{"formula": "ZrPt8", "sg": "I4/mmm", "case": "face: (3 0 1), rich: Pt", "xc": "r²SCAN", "γ_(301) (most stable termination, Pt-rich limit) [J m⁻²]": 1.65, "(301) work function (most stable termination, Pt-rich limit) [eV]": 5.64}